Simulation summary

YAgGe (F-43m, cubic) | r²SCAN | nearest-neighbour Ag–Ge distance 2.81 Å | nearest-neighbour Y–Ag distance 2.81 Å
LaGdN2 (R-3m, rhombohedral) | r²SCAN | nearest-neighbour Gd–N distance 2.53 Å | nearest-neighbour La–N distance 2.61 Å
(C6H4S4)(C6O2I4) (P-1, triclinic) | r2SCAN+rVV10 | nearest-neighbour C–H distance 1.08 Å | nearest-neighbour C–O distance 1.24 Å | smallest carbon–carbon separation d_min 1.34 Å | nearest-neighbour C–S distance 1.72 Å | nearest-neighbour C–I distance 2.08 Å
LuNiSn (Pnma) | r²SCAN | nearest-neighbour Ni–Sn distance 2.55 Å | nearest-neighbour Lu–Ni distance 2.93 Å